DFT results

With rev-vdW-DF2, we obtain for MoO₂(acac)/Mo(110) (acac: acetylacetonate) a maximum C–O bond distance in the adsorbate of 1.40 angstrom and a C-H bond length of the adsorbed species of 1.15 angstrom.
Calculations on gaseous GaClI⁺ (singlet, cation of: chloroiodogallium) with ωB97X-D3(BJ) yield an interatomic distance d(Ga-Cl) of 2.031 angstrom, an interatomic distance d(Ga-I) of 2.335 angstrom and a chlorine–gallium–iodine angle of 180 °.
Calculations on splitting of chemisorbed AlFI into adsorbed AlF and an iodine adatom on Al-terminated Al₃Ta(110) with r2SCAN+rVV10//rev-vdW-DF2 (remark: this method puts whole depositions too far uphill) yield a ΔE_rxn (species adsorbed separately) of 0.62 eV.
Calculations on the gas-phase dissociation BCl3(thf) → BCl2(thf) + Cl (thf: tetrahydrofuran) with ωB97M-V//ωB97X-D3(BJ) (remark: not checked against measurements) yield an energy required to break the bond at T = 0 K of 5.13 eV.
Calculations on the reaction O-H* + SiH3(NiPr2) → O-SiH2(NiPr2)* + H2 (SiH3(NiPr2) = (diisopropylamino)silane) on methylated amorphous SiO2 (a model of SiOCH), with 2.8 Si-CH3 and 1.4 OH per nm² (1.45 nm² cell) with r2SCAN+rVV10 (remark: not checked against measurements; one patch of a glass that a learned potential made; the slab may have a lower form) yield a ΔE_rxn (separated reactants → adsorbed products) of -1.65 eV, an overall energy change of reaction from isolated reactants to isolated products of -1.61 eV and an E_des of the gaseous product of 0.03 eV.
Calculations on amorphous HfO₂ with 5.0 oxygen atoms per nm² of its clean surface exchanged for bromine at 2 Br per O (1.20 nm² cell) with r2SCAN+rVV10 (remark: a rebuilt layer, which a real surface needn't reach; one patch of a glass that a learned potential made) yield a valence band maximum of the slab's upper half relative to vacuum of -7.34 eV and a CBM of the slab's upper half vs. vacuum of -4.16 eV.
With r2SCAN+rVV10 on rescaled rev-vdW-DF2 geometries, we obtain for F in place of one Ru atom in the top plane of the Ru(10-10) surface (F relaxes off the site) (remark: the same calculation in rev-vdW-DF2 missed its lab check on pure metals) an incorporation energy of F in place of Ru (F supplied by gaseous HF minus ½ H₂, displaced atom going to crystalline Ru) of 0.27 eV and a segregation energy relative to the equivalent site 4.6 Å below the surface (negative if this site is favored) of -4.11 eV.
Calculations on the point defect As_{O} in beta-Ga₂O₃ (on the O site with 3 Ga neighbours at a mean 1.91 Å, net spin 0 μB at charge +3 and 1 μB at charge +2, in a metastable form at charge +3) with DD-r2SCAN (remark: it has rearranged away from the named sites; a lower electronic state was found; one charge is never the lowest (negative U); the host also self-traps holes; such values missed their lab check) yield a vertical emission energy for radiative hole capture at charge state +2 of 1.02 eV and a vertical valence-band-to-defect transition energy, initial charge +3 of 5.14 eV.
With ωB97X-D3(BJ), we obtain for gaseous SnH2F⁺ (singlet, cation of: fluorodihydridotin) a ZPVE of 0.410 eV.
Calculations on an H atom (neighbours Ga at 1.61 Å (which has 3 O), In at 1.96 Å (4 O); nearest O at 2.59 and 2.63 Å) at an O vacancy holding one H (charge 0; as H on metal; the missing O was bonded to 1 In and 2 Ga; nearest metals Ga at 1.6 Å, In at 2.1 Å, Ga at 2.4 Å, In at 3.5 Å and Zn at 3.5 Å) in a-InGaZnO₄ at a low density of 5.53 g/cm³ with LAK on r2SCAN geometries (remark: a learned potential made the glass; this form is never the stable one in HSE06) yield a s contribution to the local spin moment in the PAW sphere of 0.001 electrons.
With RPBE//rev-vdW-DF2, we obtain for the reaction N₂H₄* + F* → NH₂NH* + HF* on the Ir(111) surface (remark: not checked against measurements) a ΔE_rxn (species adsorbed separately) of -0.39 eV.
Calculations on one excess Co atom in hydrogenated a-SiN at 20 at.% H (charge +2, mean over cells' lowest sites) with r²SCAN (remark: the glass is a bond-switching model; the guest binds to a flaw of the glass in some cells) yield a net Bader charge of Co of 1.08 e and a total magnetization of 2.5 Bohr magnetons.
With r²SCAN, we obtain for the (211) twin boundary in rutile SnO2 a largest interstitial void radius, measured to the nearest nucleus of 2.08 angstrom.
With r2SCAN-D4//ωB97X-D3(BJ), we obtain for the gas-phase ion-pair formation e⁻ + GaH2(OiPr) → GaH(OiPr)⁺ + H⁻ + e⁻ (remark: not checked against measurements) a thermochemical onset at 0 K of 9.44 eV.
Calculations on CO2 adsorbed on bare MgO(100) (coverage 0.71 per nm², intact) with r2SCAN+rVV10 yield a surface deformation energy of 0.73 eV, an adsorbate distortion energy of 2.07 eV, an interaction energy (E_int) of the distorted fragments, adsorbate and surface of -3.60 eV, an Ec^nl contribution to E_ads of -0.18 eV, a ZPE change on adsorption of 0.06 eV and a highest-frequency harmonic mode of the adsorbate of 1739 1/cm.
With r²SCAN, we obtain for ZrB₂ (No. 191) (AlB2-type structure, in shear on (11-22) along [-1-123], other stresses relaxed) a d_min(Zr–B) at peak stress (neighbor pairs of the unstrained lattice) of 2.56 angstrom, a maximum Zr–B bond length at peak stress (bonds as defined in the unstrained crystal) of 2.85 angstrom, a minimum B–B distance at maximum stress among atoms that are neighbors in the unstrained crystal of 1.72 angstrom and a largest separation of initially neighboring boron atoms at the highest stress reached of 1.75 angstrom.
Calculations on a Zn atom (bonded to 4 O; 2.18 Å from the defect) at interstitial H (charge +1; as a hydroxyl; nearest metals Zn at 2.2 Å, Ga at 2.5 Å, In at 2.6 Å, In at 2.9 Å and In at 2.9 Å) in amorphous In-Ga-Zn oxide (In:Ga:Zn = 3:1:2) with LAK on r2SCAN geometries (remark: such values missed their lab check; a learned potential made the glass) yield a ⁶⁷Zn quadrupole coupling constant (C_Q) of -17.2 MHz.
With PBEsol (partly with r2SCAN force constants) + T-matrix and Boltzmann transport, we obtain for the point defect Hf_{In} in zinc-blende InAs (charge +1, no free-carrier scattering) (remark: the same calculation in r2SCAN missed its lab check on dopants that give free carriers; the defect's scattering is probably a little low; the host's gap nearly or wholly closes in this functional) a lattice thermal conductivity at room temperature for a defect concentration of 1 × 10¹⁷ cm⁻³ of 20.8 W m-1 K-1, a lattice thermal conductivity at room temperature for a defect concentration of 1 × 10¹⁸ cm⁻³ of 20.6 W m-1 K-1, a κ_lat(300 K) at a defect concentration of 1×10¹⁹ cm⁻³ of 19.0 W m-1 K-1, a lattice thermal conductivity at room temperature for a defect concentration of 1 × 10²⁰ cm⁻³ of 12.7 W m-1 K-1 and a phonon heat conductivity for 1 × 10²¹ defects per cubic centimeter at room temperature of 5.76 W m-1 K-1.
Calculations on the loss of one H atom from adsorbed CH₃CH₂OH to the Rh(111) surface, leaving CH₂CH₂OH* and H*, at a CO precoverage of 9.9 per nm² (1.01 nm² cell) with harmonic transition-state theory on RPBE//rev-vdW-DF2 yield a log10 kb (s⁻¹ per site, unit coverages) at 300 °C of 10.1.
Calculations on the gas-phase reaction POCl3 + NH3 → POCl2(NH2) + HCl with transition-state theory on CCSD(T)//PBE0-D3(BJ) (remark: not checked against measurements; the barrier from the reactants' complex may be much higher) yield a log10 of the effective first-order rate constant in s⁻¹ for 100 Pa of coreactant at 200 °C of -9.3, a log10 of the effective first-order rate constant in s⁻¹ for 100 Pa of coreactant at 300 °C of -7.2 and a log10 of the effective first-order rate constant in s⁻¹ for 100 Pa of coreactant at 400 °C of -5.7.
With r2SCAN+rVV10, we obtain for SiF₄ on rutile TiO₂(110) with a chlorinated surface of 2.6 terminal and 2.6 bridging Cl per nm² (coverage 0.87 per nm², intact) (remark: at best metastable, as a reacted form is lower in r2SCAN+rVV10) a surface deformation energy of 0.04 eV, an adsorbate distortion energy of 0.03 eV, an interaction energy (E_int) of the distorted fragments, adsorbate and surface of -0.83 eV, an Ec^nl contribution to E_ads of -0.35 eV, a ZPE change on adsorption of 0.03 eV and a highest-frequency harmonic mode of the adsorbate of 1059 1/cm.
Calculations on a Zn atom (bonded to 3 O and 1 H; to 4 O without the defect; 1.78 Å from the defect) at an O vacancy holding one H (charge +1; as H on metal; the missing O was bonded to 2 Ga and 1 Zn; nearest metals Ga at 1.9 Å, Zn at 1.9 Å, Ga at 2.4 Å, Ga at 2.4 Å and Ga at 3.4 Å) in amorphous In-Ga-Zn oxide (In:Ga:Zn = 2:1:1) with r²SCAN (remark: not checked against measurements; a learned potential made the glass; without the cell's charged background, about 0.2 eV higher per unit of positive charge; with the core hole its sign may differ) yield an initial-state zinc 1s core-electron binding energy minus its mean value in the film without defects of 0.91 eV and an initial-state Zn 1s core-level binding energy shift relative to the same atom in the defect-free structure of 0.75 eV.
Calculations on N on O's site in amorphous In-Zn oxide (In:Zn = 1:1) (at an O site originally bonded to Zn at 1.97 Å, Zn at 1.98 Å, Zn at 2.02 Å, In at 2.21 Å) with HSE06 (relaxed in HSE06) (remark: a learned potential made the glass; not checked against measurements, and a related check on crystals missed; one site in one model) yield a U_eff of -0.19 eV.
With HSE, we obtain for an N atom (bonded to 3 Si at 1.71 to 1.74 Å; 4.6 Å from the defect's centre; 1.8 Å into the amorphous Si3N4 from the interface) at an O vacancy (charge 0; 1.4 Å into the amorphous SiO2 from the interface) in a stack of Si₃N₄ capped with SiO₂ (remark: one small model of the interface; atoms move off their sites) an IAO partial charge on N in the ground state of -1.14 e.
With rev-vdW-DF2, we obtain for the reaction CH₃N(C)CHCN(CH₂)CH₃* + O* → CH₃N(C)CHCN(CH)CH₃* + OH* on the Co(0001) surface (remark: this method missed its lab check) an E_act vs. separately adsorbed reactants of 1.04 eV.
With B2GP-PLYP-D3(BJ)//ωB97X-D3(BJ), we obtain for the gas-phase dissociative ionization e⁻ + Mo(CO)2(PMe3) → Mo(CO)2⁺ + PMe3 + 2 e⁻ (remark: not checked against measurements) a thermochemical onset at 0 K of 9.95 eV.
With r²SCAN, we obtain for Br migration by the interstitial mechanism in diamond cubic Si (Fd-3m) (path: the lowest for long-range travel, charge +1) (remark: a change of spin could lower the barrier; a rival form or path lies close; this method missed its lab check) an activation energy for migration under hydrostatic strain, volume change -1.5% of 1.589 eV, an activation energy for migration under hydrostatic strain, volume change +1.5% of 1.531 eV, a lowest migration barrier over all orientations under -2% biaxial strain in the (001) plane of 1.391 eV, a lowest migration barrier over all orientations under +2% biaxial strain in the (001) plane of 1.411 eV, a migration energy at -1% strain under uniaxial stress along [110], most favorable orientation of 1.575 eV and a migration energy at +1% strain under uniaxial stress along [110], most favorable orientation of 1.603 eV.
With ωB97M-V//ωB97X-D3(BJ), we obtain for the gas-phase dissociative ionization e⁻ + Si(tBu)Cl2 → Si(tBu)Cl⁺ + Cl + 2 e⁻ (remark: not checked against measurements) a thermochemical onset at 0 K of 11.35 eV.
With HSE06//r2SCAN+rVV10, we obtain for bare β-Si3N4(10-10) (1.32 nm² cell) a valence band maximum of the slab's upper half relative to vacuum of -5.70 eV and a CBM of the slab's upper half vs. vacuum of -2.94 eV.
Calculations on Bi-doped m-ZrO₂ (P21/c), 18.8 cat% Bi, with 4.69% compensating O vacancies (stress-free, one quasi-random Zr26Bi6O61 cell) with DFT-LDA yield a one third of the trace of the static dielectric tensor at fixed strain of 21.7, a lowest eigenvalue of the clamped static dielectric tensor of 18.8, a middle principal static relative permittivity at fixed strain of 22.7 and a largest principal static εr at constant strain of 23.5.
Calculations on a free-standing (101) film of 3 cation layers cut from monoclinic (P21/c) ZrO2 (bare) with r2SCAN+rVV10 (remark: not checked against measurements; it may have no barrier to the lower form; only metastable) yield a surface energy γ (mean of both faces) of 2.13 J m⁻², an energy with respect to the bulk monoclinic (P21/c) phase of 1843.7 meV per cation, an E − E_min (E_min: lowest energy found for this film) of 413 meV per cation and an absolute vacuum-level difference between the two surfaces of 0.01 eV.
With TASK, we obtain for interstitial H near the a-SiO₂/a-InGaZnO₄ interface (model 2) (0.9 Å into the amorphous SiO2 from interface 2, bonded to 1 O at charge +1, bonded to 1 Zn at charge -1) (remark: one site in one model; its depth differs with its charge; the same calculation in HSE06 missed its lab check) a trap energy ET − EV for the +1/-1 transition, with respect to the a-InGaZnO₄ valence band of 2.46 eV.